Computed values

[r2SCAN on HSE06 geometries] monoclinic zirconia [P2_1/c], fluorine-for-oxygen substitution paired with a chlorine-for-oxygen substitution, charge +1, spin 1/2, on the O site with 3 Zr at a mean 2.09 Å and the O site with 3 Zr at a mean 2.09 Å, about C1 symmetry, nucleus: Cl with 3 Zr at 2.45 to 2.64 Å, 1 F at 2.61 Å and 3 O at 2.69 to 2.79 Å, part of the defect, 2.45 Å from the atom with the most spin (remark: the isotropic part lacks core polarization; in a test radical the isotropic part was over 25% off the all-electron value): Fermi contact term for ³⁵Cl = -1.35 MHz, anisotropic ³⁵Cl hyperfine parameter b (A∥ = a + 2b) = 0.88 MHz
[r2SCAN on HSE06 geometries] α-Al2O3 [R-3c], Cl on O's site next to Ga on Al's site, charge +2, spin 1/2, about C1 symmetry, nucleus: Cl with 3 Al at 2.14 to 2.27 Å and 1 Ga at 2.33 Å, part of the defect, 2.76 Å from the atom with the most spin (remark: the isotropic part lacks core polarization; in a test radical the isotropic part was over 25% off the all-electron value): Fermi contact term for ³⁵Cl = -0.33 MHz, anisotropic ³⁵Cl hyperfine parameter b (A∥ = a + 2b) = 1.88 MHz